With DFT-PBE, we obtain for a two-dimensional (2D) nanosheet of Si4H an E_vac − E_VBM of 4.7 eV.

Calculations on a (110) surface slab of GaN (about 10 Å thick, with In for the outermost Ga) with DFT (LDA) yield an E_vac − E_VBM of 5.1 eV.

With DFT-PBE, we obtain for the (10-10) surface of TaNb2C3 in P-3m1 (8.2 Å film) a density of states within about 0.2 eV of the Fermi energy of 0.376 states/eV per atom.

With DFT (r2SCAN), we obtain for a CuCaP(11-20) slab in P63/mmc, #194 (6.0 Å film) a CBM depth below vacuum of 3.4 eV.